DFT results

Compound & Symmetry & System & Theory & Result \\
\hline
Ba2Sb & Pnma & - & r2SCAN+rVV10 & net magnetization 0.33 μB per atom \\
ZrFeCoGe2 & I-4m2 & - & DFT (r2SCAN) & plasma frequency ωp 2.83 eV; rms Fermi velocity ⟨v_F²⟩^(1/2) 3.33 ×10⁵ m/s; ρ0 × λ 21.9 ×10⁻¹⁶ Ω m²; minimum plasma energy ħω_p 2.71 eV; largest principal value of ωp 3.05 eV; product of resistivity and electron mean free path along the most favourable axis 21.6 ×10⁻¹⁶ Ω m² \\
MgPd2Sb & P6_3/mmc & - & DFT (r2SCAN) & EFG tensor eigenvalue Vzz for Mg 2.78 ×10²¹ V/m²; EFG asymmetry (Mg) 0.00; absolute value of eQV_zz/h at the magnesium nucleus 13.4 MHz; highest pure quadrupole resonance frequency of magnesium 4.02 MHz; EFG tensor eigenvalue Vzz for Pd -2.84 ×10²¹ V/m²; EFG asymmetry (Pd) 0.00 \\
ZrMn4Al & F-43m & - & DFT (r2SCAN) & average on-site plus induced spin moment μs per Mn 2.59 μB \\
CaCu2Sb2 & P4/nmm & - & DFT (r2SCAN) & ε′(633 nm) 14; imaginary part of the dielectric constant at a wavelength of 633 nm 8.6 \\
Mg4(CN2)N2 & Pnma & - & DFT (r2SCAN) & electron effective mass along b 0.38 m₀; effective mass of electrons along the crystallographic a axis 0.46 m₀; electron effective mass along [001] 0.54 m₀ \\
AgZn2GaSe4 & I-42m & - & DFT (r2SCAN) & B/G 2.59; longitudinal wave speed cL 4.15 km/s; shear-wave speed cs 2.09 km/s; average speed of sound 2.35 km/s; ΘD 243 K; κ_min 0.56 W/(m·K) \\
Y3Rh2Si2 & Pbcm & - & DFT (r2SCAN) & atomic volume 20.3 Å³ per atom \\
TlAu(IO3)4 & C2 & - & DFT (r2SCAN) & calculated smallest direct gap 2.26 eV; calculated Eg (with SOC) 2.26 eV \\
Fe7(AsO4)6 & P-1 & - & r2SCAN+U & AFM–PM transition temperature TN 56 K; magnetic ordering temperature in the mean-field approximation 93 K; paramagnetic Curie–Weiss temperature -115 K; bandwidth of spin-wave excitations 13 meV; spin-wave velocity along the fastest direction 4.0 km/s; smallest spin wave velocity 1.5 km/s \\
chalcopyrite CdSiSb2 & - & recoil-free γ-ray resonance absorption by antimony-121 & r2SCAN+rVV10 & Sb Mössbauer isomer shift with respect to InSb 0.42 mm/s; signed quadrupole coupling constant (QCC) of Sb 10.34 mm/s; EFG tensor eigenvalue Vzz for Sb -23.6 ×10²¹ V/m²; EFG asymmetry (Sb) 0.73 \\
Mg3RhPd2Ga3 & P-62m & - & DFT (r2SCAN) & mean Bader charge on magnesium atoms 1.59 e; mean Bader charge on rhodium atoms -1.33 e; mean Bader charge on palladium atoms -1.58 e; mean Bader charge on gallium atoms -0.10 e \\
CdTcCl6 & P-31m & - & r2SCAN+rVV10 & largest on-site spin moment (sphere-integrated) 2.07 μB \\
Sr3Pd6As4P2 & Immm & - & DFT (r2SCAN) & interband part of Im ε(ω) at a photon energy of 3 eV 9.0; interband part of Im ε(ω) at a photon energy of 5 eV 6.3 \\
Fe10OF19 & Amm2 & - & r2SCAN+U & electron effective mass mn* (density of states) 13 m₀; effective density of states in the conduction band at 300 K 1.2e+21 cm^-3; energy distance to the next-lowest conduction band with the same spin orientation 0.01 eV; energy distance to the bottom of the conduction band of opposite spin 2.00 eV; effective mass of a hole (m*h) 27 m₀; valence band DOS mass 8.5 m₀ \\
Ca3Co8B6 & Fmmm & - & DFT (r2SCAN) & ε′(633 nm) 0.70; imaginary part of the dielectric constant at a wavelength of 633 nm 18 \\
Ca2ZrTiSi2O10 & P-1 & - & DFT (r2SCAN) & B/G 1.76; longitudinal wave speed cL 7.70 km/s; shear-wave speed cs 4.38 km/s; average speed of sound 4.87 km/s; ΘD 631 K; κ_min 1.7 W/(m·K) \\
C23H45N3O3 & P1 & - & r2SCAN+rVV10 & mean Bader charge on carbon atoms 0.26 e; mean Bader charge on hydrogen atoms 0.04 e; mean Bader charge on oxygen atoms -1.28 e; mean Bader charge on nitrogen atoms -1.33 e \\
AlTaO4 & P21/c & - & DFT (r2SCAN) & electron effective mass along [001] 0.40 m₀; electron effective mass along b 0.87 m₀ \\
Y3Zn4Sn2 & C2/m & - & DFT (r2SCAN) & Y 4d projected DOS at the Fermi level (states/eV per Y atom) 0.70; Zn 3d projected DOS at the Fermi level (states/eV per Zn atom) 0.008; Sn 5s projected DOS at the Fermi level (states/eV per Sn atom) 0.005; Sn 5p projected DOS at the Fermi level (states/eV per Sn atom) 0.15 \\
Y4Ge2C & Cmce & - & DFT (r2SCAN) & average volume of yttrium atoms by Bader partitioning 16.9 Å^3; average volume of germanium atoms by Bader partitioning 40.9 Å^3; average volume of carbon atoms by Bader partitioning 18.0 Å^3 \\
Mg3Si9B36C & R3m & - & r2SCAN shifted to the HSE06 gap & RI at 589 nm (polarization ⊥ c) 3.29; index of refraction along c at a wavelength of 589 nm 3.16 \\
K3Mn4F12 & Im-3m & - & r2SCAN+U & atomic volume 14.6 Å³ per atom \\
RbTi2Br8 & P-1 & - & r2SCAN+U+rVV10 & absolute value of eQV_zz/h at the titanium nucleus 22.1 MHz; highest pure quadrupole resonance frequency of titanium 4.63 MHz \\
Sr2GaBiAs & P21/m & - & r2SCAN+rVV10 & absorptive part ε2 of the interband dielectric function averaged from 800 to 2500 nm 5.7 \\
Hf2ZrRh & P4/mmm & - & DFT (r2SCAN) & interband part of Im ε(ω) at a photon energy of 0.5 eV 78; interband part of Im ε(ω) at a photon energy of 0.75 eV 56; interband part of Im ε(ω) at a photon energy of 1 eV 40; interband part of Im ε(ω) at a photon energy of 1.25 eV 28; interband part of Im ε(ω) at a photon energy of 1.5 eV 28; interband part of Im ε(ω) at a photon energy of 2 eV 23 \\
BaZnAsO & P-3m1 & - & DFT (r2SCAN) & atomic volume 21.8 Å³ per atom \\
Zr4NiSi & P4/mcc & - & DFT (r2SCAN) & closest Ni–Ni contact distance 2.64 Å; closest Si–Si contact distance 2.64 Å; Zr–Ni nearest-neighbor distance 2.77 Å \\
Sr10Bi4O3 & I4/mmm & - & r2SCAN+rVV10 & width of the hyperbolic frequency range 0.00 eV; absorptive part ε2 of the interband dielectric function averaged from 800 to 2500 nm 9.2 \\
ZrTiCo11 & Imm2 & - & DFT (r2SCAN) & electronic density of states at the Fermi level N(EF) 0.75 per eV per atom \\
Cr2NiIr2 & C2/m & - & DFT (r2SCAN) & stiffness matrix element C46 8.6 GPa \\
La2Pd3Ag6 & P-62m & - & DFT (r2SCAN) & mean Bader charge on lanthanum atoms 1.65 e; mean Bader charge on palladium atoms -0.77 e; mean Bader charge on silver atoms -0.16 e \\